DFT results

HISS run on alpha-Al2O3, Co atom occupying an Al lattice site (Co_{Al}), N↑ − N↓ equivalent to 2 μB at q = 0 and 3 μB at q = -1, higher-lying local minimum at q = 0 (remark: a lower electronic state was found; from an extrapolated curve; such barriers missed their lab check, and real ones can be far lower) finished: classical hole-capture energy barrier from the crossing of the configuration-coordinate curves, initial charge -1 = 0.45 eV